Simulation summary

crystal	method	interface separation energy [J/m^2]	shortest interatomic distance across the interface [angstrom]	interfacial dipole shift [eV]
Cu$_{2}$ZnSnS$_{4}$(100) with a CoAsS(010) overlayer	r2SCAN+rVV10	0.888	2.21	0.293